Within r2SCAN+rVV10, initially clean Ag(111) after adsorption of 10.4 F atoms per nm² (in-plane supercell area: 0.86 nm2) (remark: a rebuilt layer, which a real surface needn't reach) is found to have a number of broken back bonds in the cell of 11. Within r2SCAN+rVV10, diamond(100)-(2×1), with one H on each dimer atom, after replacing 4.0 H per nm² by Br (1.01 nm² cell) is found to have a number of broken back bonds in the cell of 0. CoSi₂(111) with Si–Co–Si trilayer termination and 3.6 Cl atoms nm⁻² adsorbed on the initially clean surface (in-plane supercell area: 1.10 nm2) was studied in r2SCAN+rVV10, where its number of broken back bonds in the cell equals 0. Within r2SCAN+rVV10, initially clean monoclinic WO₃(001) with 0.9 HF per nm² adsorbed (in-plane supercell area: 1.08 nm2) is found to have a number of broken back bonds in the cell of 0. Within r2SCAN+rVV10, α-quartz SiO2(0001) with 9.7 F per nm², after adsorbing 4.2 HF per nm² (1.44 nm² cell) (remark: a rebuilt layer, which a real surface needn't reach) is found to have a number of broken back bonds in the cell of 3. Within r2SCAN+rVV10, initially bare α-MoO3(010), after adsorbing 10.8 HCl per nm² (1.29 nm² cell) (remark: a rebuilt layer, which a real surface needn't reach; the slab may be too thin) is found to have a number of broken back bonds in the cell of 9. Within r2SCAN+rVV10, Si(110), with one H on each top Si atom, after replacing 2.4 H per nm² by I (1.25 nm² cell) is found to have a number of broken back bonds in the cell of 0. initially clean Ir(100) after adsorption of 27.2 F atoms per nm² (in-plane supercell area: 1.18 nm2) was studied in r2SCAN+rVV10 (remark: a rebuilt layer, which a real surface needn't reach), where its number of broken back bonds in the cell equals 26. Within r2SCAN+rVV10, initially bare HfN(100), after adsorbing 19.6 F per nm² (0.81 nm² cell) (remark: a rebuilt layer, which a real surface needn't reach; the slab may be too thin) is found to have a number of broken back bonds in the cell of 16. Within r2SCAN+rVV10, a rearranged form of hydroxylated tetragonal SrTiO3(001), SrO-ended, with OH that bridge two Sr and lattice OH, after adsorbing 6.6 HF per nm² (1.21 nm² cell) (remark: a rebuilt layer, which a real surface needn't reach) is found to have a number of broken back bonds in the cell of 6. Within r2SCAN+rVV10, Ge(100)-(2×1), with one H on each dimer atom, after replacing 0.8 H per nm² by F (1.28 nm² cell) is found to have a number of broken back bonds in the cell of 0. Within r2SCAN+rVV10, pristine rutile SnO₂(110) after adsorption of 7.0 HBr/nm² (in-plane supercell area: 1.29 nm2) (remark: a rebuilt layer, which a real surface needn't reach; sensitive to the slab's thickness) is found to have a number of broken back bonds in the cell of 6.